{"formula": "orthorhombic NbTaP2", "sg": "Imm2, #44", "xc": "MACE-MPA-0 (machine-learned potential)", "E_form [eV/atom]": -0.93}
{"formula": "monoclinic AlGa4P5", "sg": "Cm, #8", "case": "neutral P vacancy (site 4 of 5), 30-atom cell", "xc": "PBE", "mean outward displacement of first-shell atoms from the defect site [angstrom]": -0.151, "largest displacement magnitude among host-lattice atoms [angstrom]": 0.431}
{"formula": "tetragonal GaMnGe", "sg": "P4/nmm, #129", "case": "(1 0 0) surface, 5.9 Å film", "xc": "PBEsol", "net magnetic moment μ [μB per atom]": 0.97}
{"formula": "β-RuP4", "case": "(0 0 1) surface, 4.7 Å film", "xc": "PBE", "remark": "doubtful: it includes the strain energy of another functional's geometry", "E_surf [J m-2]": 1.33}
{"formula": "corundum-type In2O3", "sg": "R-3c", "case": "(0001) surface, 12.3 Å film", "xc": "HSE06@PBE", "computed lowest direct bandgap [eV]": 2.591, "observed": "bulk In2O3 (Ia-3): band gap 2.6 eV"}
{"formula": "tetragonal Al2CuNi", "sg": "P4/mmm, #123", "case": "(1 1 0) surface, 6.2 Å film", "xc": "PBE", "work function [eV]": 4.64}
{"formula": "theta-TaN", "sg": "P-6m2", "xc": "r2SCAN+SOC", "density of states within about 0.2 eV of the Fermi energy [states/eV per atom]": 0.019}
{"formula": "FeCo", "case": "(110) surface slab, about 10 Å thick", "xc": "PBEsol", "work function [eV]": 5.02}
{"formula": "2H-SiGe", "case": "(11-20) surface, 7.8 Å film, hydrogen-capped", "xc": "GLLB-SC", "computed band gap E_g [eV]": 2.68, "observed": "Si0.5Ge0.5 (alloy, amorphous): optical gap 1.45 eV (film, hydrogenated a-Si,Ge:H, about 50 at.% Ge, glow discharge, Tauc plot)"}
{"formula": "MnP-type PdGe", "sg": "Pnma", "xc": "PBEsol", "density of states within about 0.4 eV of the Fermi energy [states/eV per atom]": 0.282}
{"formula": "triclinic InAlGa6O12", "sg": "P1, #1", "xc": "MACE-MPA-0 (machine-learned potential)", "E_form [eV/atom]": -2.08}
{"formula": "trigonal ZnHgSeTe", "sg": "P3m1, #156", "xc": "Stillinger-Weber (force field)", "cell volume per atom [A^3/atom]": 28.2}
{"formula": "tetragonal Ga2S2Te", "sg": "I4_1md, #109", "case": "neutral Te vacancy, 40-atom cell, from the pure elements", "xc": "PBE+D3", "remark": "doubtful: it includes the strain energy of another functional's geometry", "energy of formation [eV]": 2.22}
{"formula": "tetragonal Al2CaSrO6", "sg": "P4/mmm, #123", "case": "neutral Al vacancy, 30-atom cell", "xc": "r2SCAN+D3(BJ)", "remark": "doubtful", "density of states within about 0.4 eV of the Fermi energy [states/eV per atom]": 0.360}
{"formula": "CsScBr3", "sg": "Pm-3m", "xc": "PET-MAD-S 1.6 (machine-learned potential)", "modulus of rigidity (Hill average) [GPa]": 16.32, "E_Hill [GPa]": 41.46, "single-crystal elastic constant C11 [GPa]": 60.24, "single-crystal elastic constant C12 [GPa]": 14.91, "single-crystal elastic constant C44 [GPa]": 13.07}
{"formula": "BiSbS3", "sg": "C2/m", "case": "sheet, 1 layer", "xc": "PBE+D3(BJ)", "E_form [eV/atom]": -0.36}
{"formula": "orthorhombic AuCoTi2Ge2", "sg": "Pmn2_1, #31", "case": "Ag atom occupying an Au lattice site, 1 in 4", "xc": "PET-OMat-S (machine-learned potential)", "ΔE_sub [eV]": 0.54}
{"formula": "GeCrTe3", "case": "Al substituting for Cr in a sheet, 25% Al", "xc": "PBE", "CBM depth below vacuum [eV]": 4.40}
{"formula": "rhombohedral Al8C4SO3", "sg": "R3m, #160", "xc": "MACE-MPA-0 (machine-learned potential)", "remark": "doubtful: it relaxed to a cell whose proportions differ from the given one's by over 8%", "cell volume per atom [A^3/atom]": 14.4}
{"formula": "2H-MoSe2", "sg": "P63/mmc", "case": "Cr substituting for Mo, 1 in 8", "xc": "rev-vdW-DF2", "remark": "doubtful", "ΔE_sub [eV]": 0.76}
{"formula": "hexagonal CrSi2", "case": "(0001) surface, 6.3 Å film", "xc": "r²SCAN", "work function [eV]": 4.17, "observed": "CrSi2 (C40, P6222): work function 3.9 eV"}
{"formula": "δ-WN", "case": "(11-20) surface, 5.7 Å film", "xc": "PBEsol", "work function [eV]": 4.55, "observed": "WN (phase not stated): work function 5 eV (capacitor top electrode material)"}
{"formula": "alpha-quartz SiO2", "sg": "P3221", "xc": "PBE", "remark": "doubtful: it includes the strain energy of another functional's geometry", "E_form [eV/atom]": -2.79, "observed": "formation enthalpy -910.9 kJ/mol (low quartz (α-quartz), 298 K)"}
{"formula": "NbVC", "sg": "P3m1", "case": "neutral C vacancy, 27-atom cell, from the pure elements", "xc": "PBEsol", "energy of formation [eV]": 2.63}
{"formula": "orthorhombic Ir3NiGe2Si2", "sg": "Fmm2, #42", "xc": "SevenNet-0 (machine-learned potential)", "Debye temperature from elastic constants [K]": 234.9}
{"formula": "monoclinic Bi2Sb4Se3Te6", "sg": "C2/m, #12", "case": "two-dimensional (2D) nanosheet, 1 layer", "xc": "PBE+D3(BJ)", "CBM depth below vacuum [eV]": 4.31}
{"formula": "MnP-type PtGe", "sg": "Pnma, #62", "case": "(0 1 0) surface, 3.7 Å film", "xc": "PET-OMAD-S (machine-learned potential)", "E_surf [J m-2]": 1.00}
{"formula": "rhombohedral Al4P2AsSb", "sg": "R3m, #160", "case": "(11-20) surface, 8.1 Å film", "xc": "HSE06", "computed lowest direct bandgap [eV]": 1.926}
{"formula": "trigonal PtPBr", "sg": "P3m1, #156", "case": "two-dimensional (2D) nanosheet, 2 layers", "xc": "rSCAN", "remark": "doubtful", "CBM depth below vacuum [eV]": 4.55}
{"formula": "2H-CuAlO2", "sg": "P63/mmc", "xc": "PBE", "computed maximum gap around the Fermi energy [eV]": 1.817, "computed E_LUMO − E_HOMO [eV]": 1.817}
{"formula": "HfZrO4", "sg": "Pmmn", "case": "(010) surface, 7.2 Å film", "xc": "HSE06@PBE", "CBM depth below vacuum [eV]": 1.70}
{"formula": "MgCdTe2", "sg": "P3m1", "xc": "mBJ", "computed maximum gap around the Fermi energy [eV]": 2.311, "computed E_LUMO − E_HOMO [eV]": 2.311}